Calculated properties

Compound & System & Theory & Remark & Core-level Rh 3d5/2 binding energy (from the Fermi level, calibrated to one measured line) [eV] & Core-level Rh 3d5/2 binding-energy shift (relative to the substrate's own line) [eV] \\
\hline
bare Rh(111) slab & surface Rh atom (bonded to 9 Rh, and to C of the adsorbate; 0.1 Å above the adsorbate-free surface's top heavy atom; one of 2 alike) beside intact adsorbed Pt(MeCp)Me3, at a coverage of 1.01/nm² & PBEsol ΔSCF on r²SCAN+rVV10 geometries & its lab check passed, but had no case like this; partly dissociated, with a bond stretched by over 18% & 306.89 & -0.32 \\